Computed values

Calculations on MgBeZn4S6 (Cm) (+1% uniaxial strain along [100]) with GW (G0W0@HSE06) yield a theoretical electronic band gap of 4.47 eV.
Calculations on monoclinic LiSeAsTe (Cm, monoclinic) with DFT (PBEsol) yield a theoretical electronic band gap of 0.00 eV.
Calculations on LuF3 (Pmmn) with mTASK yield a theoretical electronic band gap of 9.91 eV.
With DFT (PBEsol), we obtain for Li3PuO4 (I4/mmm) (remark: doubtful) a theoretical electronic band gap of 0.00 eV.